First-principles data

According to DFT (PBE), a V(Al)⁰ center in AlCu [R3̄m, #166] (supercell of 32 atoms) has a density of states within about 0.4 eV of the Fermi level of 0.367 states/eV per atom. According to DFT (PBE), YAg₄In [F4̄3m, #216] (remark: doubtful) has a density of states within about 0.4 eV of the Fermi level of 0.138 states/eV per atom. According to r2SCAN meta-GGA, β-Ag₂Te has a density of states within about 0.4 eV of the Fermi level of 0.118 states/eV per atom. At the DFT-LDA level, TaNbW2O8 [Cmm2] shows a density of states within about 0.4 eV of the Fermi level of 0.383 states/eV per atom. At the PBE+D3(BJ) level, moncheite (PtTe₂) (remark: doubtful) shows a density of states within about 0.4 eV of the Fermi level of 0.383 states/eV per atom. According to DFT-LDA, Nb₂W₂S₇Se [P3m1, #156] (remark: doubtful: the average over energy may be far from the value at the Fermi level itself, and can even change the other way) has a density of states within about 0.4 eV of the Fermi level of 0.365 states/eV per atom. According to r2SCAN meta-GGA, a V(Ag)⁰ center in face-centered cubic Ag (supercell of 27 atoms) (remark: doubtful) has a density of states within about 0.4 eV of the Fermi level of 0.316 states/eV per atom. At the WC level, a Pd(Ni) center (next to 8 Ni and 4 Pt) in FePt₂Ni₅ [P4/mmm, #123] (10% Pd doping) shows a density of states within about 0.4 eV of the Fermi level of 1.224 states/eV per atom, a spin polarisation near the Fermi level of -36.52 %, a net spin moment of the cell of 12.94 μB and a largest spin moment on one atom of 2.915 μB. At the DFT (PBEsol) level, LaY₂ [P6̄m2, #187] shows a density of states within about 0.4 eV of the Fermi level of 1.678 states/eV per atom. At the r2SCAN+rVV10 level, Ti₃Nb₂C₂N₃ [Imm2, #44] shows a density of states within about 0.4 eV of the Fermi level of 0.393 states/eV per atom. At the PBE+D3 level, Mg₄AlSb [R3̄m, #166] (remark: doubtful) shows a density of states within about 0.4 eV of the Fermi level of 0.210 states/eV per atom. According to DFT (PBE), AgGaSn₂O₆ [R3, #146] has a density of states within about 0.4 eV of the Fermi level of 0.065 states/eV per atom.